{"compound": "Hf6PtSe2", "space_group": "P-62m", "method": "r2SCAN", "electronic density of states near the Fermi level (within about 0.2 eV) [states/eV per atom]": 0.446}
{"compound": "Hf2CSb", "space_group": "R-3m", "method": "SOGGA", "electronic density of states near the Fermi level (within about 0.2 eV) [states/eV per atom]": 0.516, "mean Fermi speed [10⁵ m/s]": 5.205}
{"compound": "SnNiMn", "space_group": "F-43m", "system": "(1 1 0) surface, 10.2 Å film", "method": "MS-B86bl", "electronic density of states near the Fermi level (within about 0.2 eV) [states/eV per atom]": 0.534, "highest spin moment of any atom [Bohr magnetons]": 4.088}
{"compound": "Y2CoAl4Ge2", "space_group": "I4/mmm", "system": "(101) surface, 8.0 Å film", "method": "r2SCAN+rVV10", "electronic density of states near the Fermi level (within about 0.2 eV) [states/eV per atom]": 0.577}